{"compound": "Ba3Mn2ZrO9", "space_group": "P63/mmc", "method": "HSE06", "optical dielectric constant": 4.97, "optical refractive index": 2.23, "birefringence": 0.147, "normal-incidence reflectance below the band gap": 0.145, "electronic polarisability [Å³ per formula unit]": 27.2}
{"compound": "M'-LuTaO4", "space_group": "P2/c", "system": "O 1s core level", "method": "HSE06", "EB measured from E_VBM [eV]": 526.48}